First-principles data

HSE06 run on zincblende SnC, at 4 GPa finished: calculated band gap = 1.65 eV